Simulation summary

Compound & Symmetry & System & Theory & Remark & Result \\
\hline
TaNbO$_5$ & Pm, monoclinic & +3% biaxial strain in (001), no Poisson relaxation & DFT (PBEsol) & - & calculated band gap 1.4 eV \\
Li$_2$RhIn & F-43m, cubic & - & DFT (PBEsol) & - & volume 15 Å³/atom \\
BaPbHf$_2$O$_6$ & Pmm2, orthorhombic & ε_[001] = +0.8%, uniaxial & DFT (PBEsol) & without LO-TO splitting & top optical phonon 744 cm-1 \\
In2PSb & R3m & - & PW91 & - & density of states within about 0.2 eV of the Fermi level 0.061 states/eV per atom \\
LuMo$_6$S$_8$ & R-3, rhombohedral & - & vdW-DF2 & - & volume 20 Å³/atom \\
Mg2GeSiN4 & Pc & - & PET-MAD-S 1.6+D3(BJ) (machine-learned potential) & - & volume 11 Å³/atom \\
RuIrGeSi & P4mm & -0.5% biaxial strain in the (001) plane & DFT (PBE) & - & volume 14 Å³/atom \\
KBaInP2 & P-4m2 & - & PET-OMAD-S (machine-learned potential) & - & lowest optical phonon at the zone centre (negative if imaginary) -57.80 cm⁻¹ \\